DFT results

Task: estimate the r2SCAN meta-GGA result for α-Ga2O3 (R-3c) with Ta on 6.25% of the Ga sites (2.6×10²¹ cm⁻³) (periodic array of neutral dopants, at the undoped r2SCAN lattice, site symmetry 3) (remark: not checked against measurements).
Answer: mean nearest-neighbor distance of Ta 2.079 Å, shortest nearest-neighbor distance of Ta 2.039 Å, longest nearest-neighbor distance of Ta 2.118 Å, displacement of Ta from the lattice site 0.01 Å, magnetic moment per dopant 1.69 μB and mean nearest-neighbor distance of the replaced atom in the undoped host 1.999 Å